## GaFeCr₂N in P4/mmm, no. 123, neutral Fe-on-Cr antisite defect (Fe(Cr)), simulation box of 30 atoms
r²SCAN results
average outward displacement of the defect's nearest neighbors: -0.025 Å

## RuSrGe₃(100) surface in I4mm, no. 107, 13.3-Å-thick slab
N12 results
remark: doubtful: it includes the strain energy of another functional's geometry
surface energy: 0.9 J/m2

## VZrHfS₆ in R3, no. 146, neutral Hf interstitial (Hfᵢ), simulation box of 36 atoms
PBEsol+DMFT results
largest persistent d-electron local moment in the paramagnet: 2.004 Bohr magnetons
maximum instantaneous local moment of a d shell: 2.376 Bohr magnetons

## BiSc₂Se(112̄0) surface in R3m, no. 160, 7.8-Å-thick slab
MS-PBEl results
valence band maximum below the vacuum level: 3.7 eV

## HfS₂ in Fd3̄m, no. 227
MACE-MPA-0 (machine-learned potential) results
isotropic shear modulus μ (Hill approximation): 29.35 GPa
Young's modulus E in the Hill approximation: 72.88 GPa
elastic stiffness coefficient c11: 76.50 GPa
elastic stiffness coefficient c12: 32.28 GPa
elastic stiffness coefficient c44: 35.47 GPa
Hill-averaged Poisson ratio: 0.242

## AgKCl₃ in C2/c, no. 15, neutral Ag vacancy (V(Ag)), simulation box of 30 atoms
r²SCAN results
average outward displacement of the defect's nearest neighbors: 0.035 Å
max. displacement of host atoms: 0.550 Å

## LiBC₂O₄F₂ in Cmcm, no. 63, neutral C vacancy (V(C)), 40-atom supercell, referenced to the pure elements
r²SCAN results
energy of formation: 2.7 eV

## TiSiO₄ in F4̄3m, no. 216, neutral Ti-on-Si antisite defect (Ti(Si)), simulation box of 24 atoms
r²SCAN results
average outward displacement of the defect's nearest neighbors: 0.154 Å
max. displacement of host atoms: 0.154 Å